Ru2TiTa (#123) by DFT (PBE) → energy of formation -0.53 eV/atom
AlIr2Ta (#123) by DFT-LDA → energy of formation -0.88 eV/atom
HfSiC2 (#115) by SCAN → energy of formation -0.08 eV/atom
InTiN2 (#129), (2+2) SL by PET-MAD-S 1.6 (machine-learned potential) → energy of formation -0.82 eV/atom